First-principles data

According to transition-state theory on rev-vdW-DF2//r2SCAN+rVV10, MoO2Cl2 adsorbed on a full inhibitor layer of acetylacetone (enol) (bound by Hacac → C5H7O2* + ½ H2; 2.7 per nm²), less one molecule per cell, on bare (110) face of tungsten (A = 1.48 nm² per cell) (remark: not checked against measurements; its electronic state is in doubt; with estimated vibrations) has a molecular desorption activation energy from the local Arrhenius slope at 400 °C of 4.82 eV, a log10 of the molecular desorption rate constant in s⁻¹ at 250 °C of -28.5, a log10 of the molecular desorption rate constant in s⁻¹ at 400 °C of -18.1 and a log10 of the molecular desorption rate constant in s⁻¹ at 550 °C of -11.5.
At the transition-state theory on ωB97M-V//r2SCAN+rVV10 level, bis(ethylcyclopentadienyl)ruthenium adsorbed on a full inhibitor layer of trimethoxy(propyl)silane (bound by Si(nPr)(OMe)3 + H* → SiC5H13O2* + CH4O; 2.5 per nm²), less one molecule per cell, on a-HfO2 with an OH site density of 6.7 sites/nm² (A = 1.19 nm² per cell) (remark: not checked against measurements; one patch of a glass that a learned potential made; with estimated vibrations) shows a molecular desorption activation energy from the local Arrhenius slope at 250 °C of 1.04 eV, a log10 of the molecular desorption rate constant in s⁻¹ at 150 °C of 5.8, a log10 of the molecular desorption rate constant in s⁻¹ at 250 °C of 8.2 and a log10 of the molecular desorption rate constant in s⁻¹ at 350 °C of 9.8.
According to transition-state theory on optB88-vdW//r2SCAN+rVV10, MoCl5 adsorbed on a full inhibitor layer of benzotriazole (bound by benzotriazole + OH* → C6H4N3* + H2O; 2.1 per nm²) on a-SiO2 with an OH site density of 4.1 sites/nm² (A = 1.45 nm² per cell) (remark: not checked against measurements; one patch of a glass that a learned potential made; the slab has a lower form; with estimated vibrations) has a molecular desorption activation energy from the local Arrhenius slope at 400 °C of 1.07 eV, a log10 of the molecular desorption rate constant in s⁻¹ at 250 °C of 7.5, a log10 of the molecular desorption rate constant in s⁻¹ at 400 °C of 9.8 and a log10 of the molecular desorption rate constant in s⁻¹ at 550 °C of 11.2.
At the transition-state theory on r2SCAN+rVV10 level, trimethylaluminium adsorbed on amorphous Al2O3 with 7.2 OH per nm² (1.11 nm² cell) (remark: not checked against measurements; includes a surface proton's move; one patch of a glass that a learned potential made; the slab has a lower form) shows a molecular desorption activation energy from the local Arrhenius slope at 250 °C of 1.76 eV, a log10 of the frequency factor for molecular desorption in s⁻¹ at 250 °C of 18.7, a log10 of the molecular desorption rate constant in s⁻¹ at 150 °C of -2.3, a log10 of the molecular desorption rate constant in s⁻¹ at 250 °C of 1.7, a log10 of the molecular desorption rate constant in s⁻¹ at 350 °C of 4.4 and a log10 of the molecular desorption rate constant in s⁻¹ at 450 °C of 6.4.